Compound  Space group  System  Method  Remark  Result
TiSi<sub>2</sub>  Cmcm  (010) cleavage, C49 phase in the a < c < b setting, cut between layers 1.57 Å apart, Si termination on both surfaces  PBEsol on rescaled r2SCAN geometries  not checked against measurements  relaxed cleavage energy (sum over both faces, 1×1 cell) 3.84 J m⁻²; unrelaxed work of separation (both surfaces combined) 3.93 J m⁻²; maximum traction under rigid separation (estimated at the r2SCAN peak-traction opening) 29.4 GPa
amorphous In-Ga-Zn-O (In:Ga:Zn = 2:3:1)  -  O atom (bonded to 1 Ga and 2 Zn; 3.44 Å from the defect) at an O vacancy (charge 0; the missing O was bonded to 1 In and 2 Ga; nearest metals Ga at 1.6 Å, In at 1.7 Å, Ga at 2.8 Å, Ga at 3.2 Å and Ga at 3.6 Å)  r2SCAN  such values missed their lab check; a learned potential made the glass; includes a lasting rearrangement of the glass  electric quadrupole coupling constant C_Q of the O-17 nucleus 3.79 MHz; quadrupole asymmetry parameter η 0.75
gaseous SF6  -  name: sulfur hexafluoride  binary-encounter-Bethe (BEB) theory on G0W0 levels//ωB97X-D3(BJ)  not checked against measurements  total electron ionization cross section at 20 eV 0.656 Å²; total electron ionization cross section at 30 eV 3.29 Å²; total electron ionization cross section at 50 eV 6.60 Å²; total electron ionization cross section at 70 eV 8.17 Å²; total electron ionization cross section at 100 eV 9.02 Å²; total electron ionization cross section at 200 eV 8.57 Å²
bixbyite Y<sub>2</sub>O<sub>3</sub>  -  In substitutional on Y adjacent to an Y-site vacancy, ground-state configuration along the migration path  HSE06  a rival form or path lies close; not checked against measurements  relaxation volume in charge state -3 with the Fermi level at the valence band maximum 10.1 Å^3; relaxation volume in charge state -3 with the Fermi level at the conduction band minimum -3.8 Å^3
a-In-Ga-O (cation ratio In:Ga = 3:1)  -  In atom (bonded to 6 O; 4.00 Å from the defect) at interstitial H (charge -1; as a hydroxyl; nearest metals In at 2.5 Å, In at 2.6 Å, In at 2.8 Å, In at 3.0 Å and In at 3.3 Å)  HSE06 on r2SCAN geometries  such values missed their lab check, which had only other elements; a learned potential made the glass; it may ionize in a larger cell; metals trap two of the electrons, and in HSE06 such forms are almost never as stable as charge +1  ¹¹⁵In NQCC (C_Q) -132 MHz
clean Al(111)  -  band of the symmetric C-H stretch of CH3 bonded to C (2 modes per cell) at the reacting site after the step Ru(dmbd)(CO)3 → Ru(dmbd)(CO)2* + CO* (dmbd = 2,3-dimethylbutadiene), in-plane cell area of 1.1 nm²  rev-vdW-DF2  not checked against measurements; the product may have lower forms  IR intensity per cell from the dynamic dipole normal to the surface 6.9 km/mol
Bi solute at the Σ9(221)[1-10] STGB in bcc Mo  -  segregation site: most open Mo, boundary area per solute atom = 0.89 nm²  r2SCAN  this method missed its lab check  ΔE<sub>seg</sub> (bulk Mo substitutional reference, negative = exothermic segregation) -1.93 eV
Y on Ti's site in amorphous Ti42Si8N50  -  mean over sites  r2SCAN  not checked against measurements; a learned potential made the glass  E<sub>f</sub> of the substitutional defect relative to bulk Y and bulk Ti 0.27 eV
bare GaN(10-10)  -  Cl atom (in AlCl2; bonded to Al) of reacted AlCl3 (split into AlCl2 (on Ga and N) and Cl (on Ga)), coverage 1.01 per nm²  r2SCAN ΔSCF on r2SCAN+rVV10 geometries  its lab check passed, but had no case like this; other products may be lower  Cl 2p3/2 core-level binding energy (CLBE, from the surface's pre-adsorption vacuum level, aligned to one measured peak) 204.42 eV
Aurivillius-phase SrBi<sub>2</sub>Ta<sub>2</sub>O<sub>9</sub>  Cmc2<sub>1</sub>  Ir substitutional on Sr  r2SCAN with HSE06 band edges  a further charge may be stable  highest stable charge state 3 e; lower limit of the stable charge states -1 e
Si(100)-(2×1), with one F on each dimer atom  -  N atom (bonded to 2 C and Ti; one of 3 alike) of intact adsorbed Ti(NMe2)4, coverage 0.85 per nm²  HSE06 ΔSCF on r2SCAN+rVV10 geometries  its lab check passed, but had no case like this; partly dissociated, with a bond stretched by over 18%; at best metastable, as a reacted form is lower  N 1s core-level binding energy (CLBE, from the surface's pre-adsorption vacuum level, aligned to one measured peak) 403.99 eV
a-In-Zn-O (cation ratio In:Zn = 1:5)  -  Zn atom (bonded to 4 O; 3.15 Å from the defect) at interstitial H (charge -1; as H on metal; nearest metals Zn at 1.6 Å, In at 1.9 Å, Zn at 2.2 Å, Zn at 3.1 Å and In at 3.2 Å)  r2SCAN  such values missed their lab check; a learned potential made the glass; usually not the lowest form at this charge; includes a lasting rearrangement of the glass  ⁶⁷Zn quadrupole coupling constant (C_Q) -11.6 MHz; quadrupole asymmetry parameter η 0.51